DFT results

We ran HSE06 on orthorhombic Ag₁₀PtAu [Fmmm] ((100) plane strained biaxially by +3%, remaining dimensions unchanged) and found that its density of states within about 0.4 eV of the Fermi energy is 0.243 states/eV per atom, its E(ε) − E(0) is 19.81 meV/atom and its direction-averaged in-plane stress σ_ip (positive for tension) is 5.570 GPa.